{"compound": "cubic ScMo", "space_group": "Pm-3m", "system": "(111) facet", "method": "DFT-r2SCAN", "remark": "perhaps lowered by a distortion", "surface energy [J/m²]": 1.4}
{"compound": "orthorhombic TbSnGe", "space_group": "Cmcm", "system": "(131) facet", "method": "DFT-r2SCAN", "surface energy [J/m²]": 1.0}
{"compound": "orthorhombic MgSnN2", "space_group": "Pna2_1", "system": "(320) facet", "method": "r2SCAN+rVV10", "remark": "may be polar", "surface energy [J/m²]": 2.1}
{"compound": "orthorhombic Ga5As3Te3", "space_group": "Pmm2", "system": "(120) facet", "method": "r2SCAN+rVV10", "surface energy [J/m²]": 0.7}
{"compound": "monoclinic AgGaSeS", "space_group": "Cc", "system": "(221) facet", "method": "r2SCAN+rVV10", "surface energy [J/m²]": 0.6}
{"compound": "triclinic Ag15CuAl16Se8S24", "space_group": "P1", "system": "(112) facet", "method": "DFT-r2SCAN", "surface energy [J/m²]": 0.5}
{"compound": "tetragonal CuGaSnS4", "space_group": "I-4", "system": "(123) facet", "method": "DFT-r2SCAN", "remark": "may be polar", "surface energy [J/m²]": 0.6}
{"compound": "tetragonal La16NiSi11", "space_group": "P-4", "system": "(100) facet, spin polarization neglected", "method": "DFT-r2SCAN", "surface energy [J/m²]": 0.9}
{"compound": "Heusler ScNi2Al", "system": "(331) facet, spin polarization neglected", "method": "DFT-PBEsol", "surface energy [J/m²]": 1.9}
{"compound": "triclinic Cu3Nb2O8", "space_group": "P-1", "system": "(010) facet", "method": "DFT-PBEsol", "surface energy [J/m²]": 0.6}
{"compound": "La2Ti2O7 pyrochlore", "system": "(331) facet", "method": "r2SCAN+rVV10", "surface energy [J/m²]": 1.2}
{"compound": "orthorhombic ScGe2", "space_group": "Cmcm", "system": "(130) facet", "method": "r2SCAN+rVV10", "surface energy [J/m²]": 1.3}
{"compound": "rhombohedral CdAl4Sb4S", "space_group": "R3m", "system": "(11-20) facet", "method": "r2SCAN+rVV10", "surface energy [J/m²]": 0.7}
{"compound": "Ti4ZnAl11", "space_group": "P4/mmm", "system": "(113) surface", "method": "DFT-r2SCAN", "surface energy [J/m²]": 1.4}
{"compound": "YGa31O48", "space_group": "P1", "system": "(210) surface", "method": "DFT-r2SCAN", "surface energy [J/m²]": 1.3}
{"compound": "Sc3Tc", "space_group": "P63/mmc", "system": "(21-32) surface", "method": "r2SCAN+rVV10", "remark": "perhaps lowered by a distortion", "surface energy [J/m²]": 1.4}
{"compound": "KPt6TlB2", "space_group": "P6/mmm", "system": "(10-12) surface", "method": "r2SCAN+rVV10", "remark": "perhaps lowered by a distortion", "surface energy [J/m²]": 1.3}
{"compound": "orthorhombic CaTi2O4", "space_group": "Cmcm", "system": "(130) facet", "method": "DFT-PBEsol", "surface energy [J/m²]": 1.0}
{"compound": "cubic Tl3NbTe4", "space_group": "I-43m", "system": "(110) facet", "method": "r2SCAN+rVV10", "surface energy [J/m²]": 0.2}
{"compound": "orthorhombic ScMgCo4B4", "space_group": "Cmmm", "system": "(131) facet, spin polarization neglected", "method": "DFT-r2SCAN", "surface energy [J/m²]": 2.2}
{"compound": "monoclinic Na2SnSe3", "space_group": "P2_1/c", "system": "(10-2) facet", "method": "DFT-r2SCAN", "remark": "perhaps lowered by a distortion", "surface energy [J/m²]": 0.3}
{"compound": "RbBiCdTe3", "space_group": "Cmcm", "system": "(010) surface", "method": "r2SCAN+rVV10", "remark": "may be polar", "surface energy [J/m²]": 0.6}
{"compound": "monoclinic Pb5Bi2S8", "space_group": "C2/m", "system": "(20-3) facet", "method": "DFT-r2SCAN", "surface energy [J/m²]": 0.3}
{"compound": "CaPd4Ge2", "space_group": "P42/mnm", "system": "(311) surface", "method": "DFT-r2SCAN", "surface energy [J/m²]": 1.3}
{"compound": "tetragonal Ta2CrB2", "space_group": "P4/mbm", "system": "(100) facet, spin polarization neglected", "method": "DFT-r2SCAN", "surface energy [J/m²]": 4.0}
{"compound": "Lu2MnS4", "space_group": "Fd-3m", "system": "(111) surface", "method": "DFT-r2SCAN", "surface energy [J/m²]": 0.9}
{"compound": "Li3TlNb8O22", "space_group": "P1", "system": "(011) surface", "method": "DFT-r2SCAN", "remark": "perhaps lowered by a distortion", "surface energy [J/m²]": 0.8}
{"compound": "cubic Ag26MgF27", "space_group": "Fm-3m", "system": "(100) facet", "method": "DFT-r2SCAN", "surface energy [J/m²]": 0.4}
{"compound": "monoclinic Ti3V3Ge5", "space_group": "C2/m", "system": "(001) facet", "method": "DFT-r2SCAN", "surface energy [J/m²]": 1.8}
{"compound": "Hf7Sn8GeO32", "space_group": "Fmmm", "system": "(211) surface", "method": "DFT-r2SCAN", "surface energy [J/m²]": 1.6}
{"compound": "orthorhombic TaGa2", "space_group": "Cmcm", "system": "(010) facet", "method": "DFT-r2SCAN", "surface energy [J/m²]": 1.6}
{"compound": "tetragonal ScNb2O6", "space_group": "P4_2/mnm", "system": "(100) facet", "method": "DFT-r2SCAN", "surface energy [J/m²]": 0.8}